- rhombohedral B1 Hf1 Sn1 (R-3m): r2SCAN meta-GGA enthalpy of formation -0.59 eV per atom
- orthorhombic Cu1 O6 Ta2 (Immm): r2SCAN meta-GGA enthalpy of formation -2.56 eV per atom
- monoclinic Ag2 As7 Ga2 In6 Te3 (C2): r2SCAN meta-GGA enthalpy of formation -0.33 eV per atom
- orthorhombic B4 H1 Si1 W4 (Imm2): r2SCAN meta-GGA enthalpy of formation -0.08 eV per atom
- Nb5C4 (I4/m): r2SCAN meta-GGA enthalpy of formation -0.67 eV per atom
- wurtz-stannite Li2CdSnS4: HSE06+D3 enthalpy of formation -1.01 eV per atom
- monoclinic Li1 Mn1 Pd14 S16 (C2): r2SCAN meta-GGA enthalpy of formation -0.51 eV per atom
- orthorhombic Au5 Cu1 (Imm2): r2SCAN meta-GGA enthalpy of formation 0.03 eV per atom
- cubic Al1 Cu22 Yb6 (Fm-3m): r2SCAN meta-GGA enthalpy of formation -0.19 eV per atom
- rhombohedral C2 Hf1 S3 Ti3 (R3m): r2SCAN meta-GGA enthalpy of formation -1.30 eV per atom
- rhombohedral Lu2 S3 (R-3c): r2SCAN+rVV10 enthalpy of formation -2.32 eV per atom
- tetragonal Fe1 Li1 Mn1 O4 (P4_122): r2SCAN+U enthalpy of formation -1.95 eV per atom
- monoclinic Bi4 O11 V2 (P2_1/c): r2SCAN meta-GGA enthalpy of formation -1.88 eV per atom
- Ni3Al9O16 (P1): r2SCAN meta-GGA enthalpy of formation -2.79 eV per atom
- monoclinic Cd1 Hg2 S4 Zn1 (P2): r2SCAN meta-GGA enthalpy of formation -0.54 eV per atom
- trigonal Ga2 Ge1 Te2 (P3m1): r2SCAN+rVV10 enthalpy of formation -0.33 eV per atom
- trigonal Cu1 Ni1 Pt4 (P3m1): r2SCAN meta-GGA enthalpy of formation -0.11 eV per atom
- anti-Ruddlesden–Popper Ca4Bi2O: r2SCAN meta-GGA enthalpy of formation -1.73 eV per atom
- trigonal Cr3 S6 Ti1 (P-31c): r2SCAN meta-GGA enthalpy of formation -1.19 eV per atom
- rhombohedral Ag1 Br3 Sn1 (R3c): r2SCAN+rVV10 enthalpy of formation -0.64 eV per atom
- monoclinic HfNb8WC8H2 (Cm): r2SCAN meta-GGA enthalpy of formation -0.59 eV per atom
- cubic Pt2 Sn3 Zr1 (Pn-3m): r2SCAN+rVV10 enthalpy of formation -0.71 eV per atom
- orthorhombic Cr1 Ga1 O4 (Cmcm): HSE06 hybrid DFT enthalpy of formation -1.63 eV per atom
- monoclinic Ag2 Cr1 Ga1 Se4 (C2): r2SCAN+rVV10 enthalpy of formation -0.40 eV per atom
- rhombohedral Al1 P1 S1 Zn1 (R3m): r2SCANh enthalpy of formation -0.91 eV per atom
- orthorhombic F1 Lu1 O5 Ti2 (Pnma): HSE06 hybrid DFT enthalpy of formation -3.45 eV per atom
- cubic Ba8 O24 Ta1 W3 Zn4 (Pm-3m): r2SCAN meta-GGA enthalpy of formation -2.72 eV per atom
- LiMg3IrPtGa2 (P3m1): r2SCAN+rVV10 enthalpy of formation -0.56 eV per atom
- trigonal Ga2 Zn7 (P-31m): r2SCAN meta-GGA enthalpy of formation 0.06 eV per atom
- orthorhombic Be1 Ge1 Li2 S4 (Pmn2_1): HSEsol enthalpy of formation -1.05 eV per atom
- Ti3NbN5 (Cmcm): GGA-PBEsol enthalpy of formation -1.50 eV per atom
- RhTc2O6 (P42/mnm): r2SCAN meta-GGA enthalpy of formation -1.46 eV per atom